At the HSE06 on r2SCAN+rVV10 geometries level, 2H-MoTe2 (P63/mmc) with 12.5% of the Mo atoms replaced by V (1.6×10²¹ cm⁻³) (bulk layered structure, periodically repeated neutral impurities, r2SCAN+rVV10 lattice of the pure host, spin-orbit coupling not included) (remark: not checked against measurements; one dopant per cell can't show mixed charge states) shows a free carriers per dopant in the host bands of 0.00.
According to HSE06 on r2SCAN+rVV10 geometries, S-doped 2H-MoSe2 (P63/mmc) with 2.08% of Se sites substituted (6.7×10²⁰ cm⁻³) (bulk layered structure, periodically repeated neutral impurities, r2SCAN+rVV10 lattice of the pure host, spin-orbit coupling not included) (remark: not checked against measurements) has a free carriers per dopant in the host bands of 0.00, a theoretical energy gap of the pure host crystal of 1.388 eV and a theoretical minimum filled-to-empty band gap E_gap of the doped material across the Brillouin-zone sampling points of 1.391 eV.
At the TASK on r2SCAN geometries level, hexagonal GaN (P63mc) with Y substituting for 2.78% of the Ga atoms (1.2×10²¹ cm⁻³) (neutral dopants in a periodic supercell, undoped r2SCAN lattice parameters, without SOC) (remark: not checked against measurements) shows a free carriers per dopant in the host bands of 0.00.
At the DFT-r2SCAN level, bulk GaAs (F-43m) in which 3.12% of the gallium sites are occupied by zirconium (impurity density 6.9×10²⁰ cm⁻³) (neutral dopants in a periodic supercell, undoped r2SCAN lattice parameters, without SOC) (remark: not checked against measurements; one dopant per cell can't show mixed charge states) shows a free carriers per dopant in the host bands of 0.00.
According to TASK on r2SCAN geometries, diamond (Fd-3m structure) in which silicon substitutes for 3.12% of the carbon atoms (5.5×10²¹ impurities per cubic centimeter) (neutral dopants in a periodic supercell, undoped r2SCAN lattice parameters, without SOC) (remark: not checked against measurements) has a free carriers per dopant in the host bands of 0.00.
According to r2SCAN on r2SCAN+rVV10 geometries, 2H-WS2 (P63/mmc) with 6.25% of the S atoms replaced by F (2.3×10²¹ cm⁻³) (bulk layered host, neutral dopants in periodic supercell geometry, lattice held at undoped r2SCAN+rVV10 values, site sym. m, w/o SOC) (remark: not checked against measurements; another form is close in energy, and other methods may prefer it; one dopant per cell can't show mixed charge states) has a free carriers per dopant in the host bands of 0.00.
According to LAK on r2SCAN geometries, bulk GaAs (F-43m) in which 1.56% of the gallium sites are occupied by zirconium (impurity density 3.4×10²⁰ cm⁻³) (neutral dopants in a periodic supercell, undoped r2SCAN lattice parameters, without SOC) (remark: not checked against measurements; one dopant per cell can't show mixed charge states) has a free carriers per dopant in the host bands of 0.00.
According to DFT-r2SCAN, SiC (polytype 3C, space group F-43m, dopant Pb, Si-site dopant occupancy 6.25%, concentration 3.0×10²¹ cm⁻³) (neutral dopants in a periodic supercell, undoped r2SCAN lattice parameters, without SOC) (remark: not checked against measurements) has a free carriers per dopant in the host bands of 0.00.
At the HSE06 on r2SCAN geometries level, Tl-substituted GaAs (F-43m, Ga-site dopant fraction 6.25%, dopant concentration 1.4×10²¹ cm⁻³) (neutral dopants in a periodic supercell, undoped r2SCAN lattice parameters, without SOC) (remark: not checked against measurements) shows a free carriers per dopant in the host bands of 0.00, a theoretical energy gap of the pure host crystal of 1.300 eV and a theoretical minimum filled-to-empty band gap E_gap of the doped material across the Brillouin-zone sampling points of 1.223 eV.
At the HSE06 on r2SCAN geometries level, Tl-doped 4H-SiC (P6₃mc, 1.3×10²¹ cm⁻³, 2.78% of C sites substituted) (neutral impurity under periodic boundary conditions, hexagonal-layer site surrounded by 4 Si, site-symmetry group 3m, cell held at the undoped r2SCAN lattice, without spin-orbit coupling) (remark: not checked against measurements; another form is close in energy, and other methods may prefer it; one dopant per cell can't show mixed charge states) shows a free carriers per dopant in the host bands of 0.00.
At the LAK on r2SCAN geometries level, selenium-doped 4H-SiC (P6_3mc) with [Se_C] = 7.6×10²⁰ cm⁻³ (1.56% of that sublattice) (neutral charge state, periodic dopant images, hexagonal site coordinated by 4 Si, cell held at the pristine r2SCAN lattice, point symmetry m (Cs), SOC neglected) (remark: not checked against measurements; another form is close in energy, and other methods may prefer it; one dopant per cell can't show mixed charge states) shows a free carriers per dopant in the host bands of 0.00.
At the DFT-r2SCAN level, selenium-doped In2O3 (Ia-3) with [Se_O] = 1.9×10²¹ cm⁻³ (4.17% of that sublattice) (neutral dopants in a periodic supercell, undoped r2SCAN lattice parameters, without SOC) (remark: not checked against measurements) shows a free carriers per dopant in the host bands of 0.00.
At the DFT-r2SCAN level, bulk AlP (F-43m) in which 1.56% of the phosphorus sites are occupied by oxygen (impurity density 3.8×10²⁰ cm⁻³) (non-SOC calculation, ordered array of charge-neutral dopants, undoped r2SCAN cell parameters, dopant point group 3m) (remark: not checked against measurements; one dopant per cell can't show mixed charge states) shows a free carriers per dopant in the host bands of 0.00.
At the LAK on r2SCAN geometries level, InAlP2 (P-4m2) with Ge on 3.12% of the P sites (6.8×10²⁰ cm⁻³) (ordered alloy, periodic array of neutral dopants, at the undoped r2SCAN lattice, no spin-orbit coupling) (remark: not checked against measurements; one dopant per cell can't show mixed charge states) shows a free carriers per dopant in the host bands of 0.00.
At the HSE06 on r2SCAN geometries level, GaN (P63mc) with Hg on 2.78% of the Ga sites (1.2×10²¹ cm⁻³) (periodic array of neutral dopants, at the undoped r2SCAN lattice, no spin-orbit coupling) (remark: not checked against measurements; one dopant per cell can't show mixed charge states) shows a free carriers per dopant in the host bands of 0.00.
At the TASK on r2SCAN geometries level, rutile GeO2 (P42/mnm) containing 7.5×10²⁰ cm⁻³ substitutional Hf on Ge sites (2.08% site fraction) (neutral dopants in a periodic supercell, undoped r2SCAN lattice parameters, without SOC) (remark: not checked against measurements) shows a free carriers per dopant in the host bands of 0.00.